We ran r2SCAN+rVV10 on a Cl atom (in ClH2Si; bonded to Si) of reacted SiH2Cl2 (split into ClH2Si (on O) and Cl (on Al)) on clean surface of Al₂O₃ in the amorphous phase (at a coverage of 0.90/nm²) (remark: one small patch, and a learned potential made the glass; other products may be lower) and found that its bond length Cl-Si is 2.06 Å and its height above the adsorbate-free surface's top heavy atom is 1.9 Å.